Compound & Symmetry & Case & Theory & Mean distance between the dopant and its 9 nearest neighbours [angstrom] & ΔV$_{atom}$/V$_{atom}$ [%] \\
\hline
YNiAl & P31m & nickel-site lithium (Li$_{\mathrm{Ni}}$) (9-fold site), 1 in 9 & r2SCAN & 2.913 & 1.726 \\
Mn$_2$P (dimanganese phosphide) & P$\bar{6}$2m & phosphorus-site arsenic (As$_{\mathrm{P}}$) (site 2 of 2), 16.7% As & PBE & 2.410 & 2.731 \\